Calculated properties

Cd3BeTe4 (P-43m) by HSE06 => calculated smallest direct band-gap energy E$_{g}$,dir 2.03 eV
Sr2MgTeO6 (C2/m) by HSE06 => calculated smallest direct band-gap energy E$_{g}$,dir 4.71 eV, calculated band gap in the presence of spin-orbit coupling 4.71 eV
K2NaAlF6 (Fm-3m) by HSE06 => calculated smallest direct band-gap energy E$_{g}$,dir 9.51 eV
diindium pentatelluride(I) (Cc) by HSE06 => calculated smallest direct band-gap energy E$_{g}$,dir 1.64 eV, calculated band gap in the presence of spin-orbit coupling 1.23 eV